Calculated properties

Within an estimate of Ce³⁺'s light (r2SCAN+U ΔSCF and a learned potential's force constants), orthorhombic Ba$_2$CaH$_6$ (space group Cmce, #64) is found to have an estimated Stokes shift of Ce³⁺ of 0.53 eV and an estimated width of each of Ce³⁺'s two emission bands at 300 K of 389 meV.
The (112) surface of CuMnS2 (space group I-42d) was studied in r2SCAN, where its surface energy equals 0.6 J/m2.
Mg4Zn2As2Te3 (space group I-4m2) was studied in r2SCAN+rVV10, where its volume equals 27 Å³/atom.
Within HSE06, as a correction to r2SCAN+rVV10, the (110) orthorhombic CuMg$_2$AlSe$_4$ surface (space group Pmn2$_1$, #31) (against: water) is found to have an ionisation energy by HSE06 of 6.17 eV and an electron affinity by HSE06 of 3.34 eV.
rhombohedral ordered SnTe$_{0.25}$Se$_{1.75}$ (space group R3m, #160) was studied in the study of doping limits (r2SCAN+rVV10, against HSE06's band edges), where its n-type doping limit below the conduction-band bottom equals -1.11 eV.
Within r2SCAN, the (0001) rhombohedral Ta$_6$Au$_7$C$_4$ surface (space group R$\bar{3}$m, #166) (remark: on (0001), next to Au) is found to have a barrier to splitting gaseous H2O in r2SCAN of 1.32 eV, a barrier to splitting adsorbed H2O in r2SCAN of 1.67 eV, a transition-state energy for splitting H2O in r2SCAN of 1.32 eV and an energy of H2O's fragments side by side in r2SCAN of 1.01 eV.
Within r2SCAN+rVV10, trigonal Mg$_{10}$(CN$_2$)$_9$BrCl (space group P$\bar{3}$m1, #164) is found to have an exfoliation energy of 16.3 meV/Å².
Within r2SCAN, hexagonal Mg$_5$Ag (space group P$\bar{6}$m2, #187) is found to have a shear modulus of 33 GPa and a Young's modulus of 79 GPa.
Within r2SCAN+U, triclinic Gd$_7$Cu$_{16}$TaO$_{32}$ (space group P1, #1) is found to have a theoretical band gap of 0.5 eV.
Within r2SCAN, hexagonal Li$_3$Ru$_{17}$ (space group P$\bar{6}$m2, #187) is found to have a volume of 14 Å³/atom.
Within r2SCAN, the (10$\bar{1}$0) hexagonal Zn$_2$ScAlO$_5$ surface (space group P6$_3$/mmc, #194) is found to have an ionization potential of 6.0 eV.
the (116) gamma-SrRh$_2$As$_2$ surface was studied in r2SCAN, where its surface energy equals 0.8 J/m2.